DFT results

Q: What does LAK with a full core hole on r²SCAN geometries give for the O atom (of those within 4 Å) whose 1s level changes most at an O vacancy (charge 0) in amorphous In-Ga mixed oxide with a molar In-to-Ga ratio of 1:5 (remark: such values missed their lab check; a learned potential made the glass; some sites include a lasting rearrangement of the glass)?
A: The 1σ scatter of the O K-edge XAS center-of-gravity shift over 32 sites is 0.26 eV, the site-matched ΔE$_{c}$ of the O K edge relative to the pristine host, averaged over 4 sites bonded to 2 Ga is -0.11 eV, the site-matched ΔE$_{c}$ of the O K edge relative to the pristine host, averaged over 15 sites bonded to 3 Ga is -0.02 eV and the O K-edge XAS center-of-mass shift vs. the same atom with no defect (avg. of the 11 sites with 1 O–In and 2 O–Ga bonds) is -0.02 eV.